First-principles data

Calculations on HfO$_2$:Ti with a 3-fold V$_O$ beside the dopant (Δμ(O) = −3.7 eV) with r²SCAN (Freysoldt) yield a relaxation energy for the first trapped electron of 1.03 eV, an optical depth of the first trapped electron of 2.87 eV and a binding energy of 0.436 eV.